Computed values

Within PBEsol ΔSCF on r2SCAN+rVV10 geometries, a C atom (bonded to O and Mo; one of 6 alike) of gaseous hexacarbonylmolybdenum (Mo(CO)6) (isolated molecule) (remark: its lab check passed, but lacked some of these elements) is found to have a C 1s BE (vs. E_vac, one-point calibration to experiment) of 293.40 eV and a C 1s chemical shift referenced to the carbon atom bonded to 4 H in the free CH₄ molecule of 2.56 eV.